[mBEEF] Ca2Mn4N2AsP (Amm2) (remark: not the ground state; doubtful: it includes the strain energy of another functional's geometry): mixing energy relative to CaMn2NP and CaMn2NAs in the Cmcm structure = -4.259 meV/atom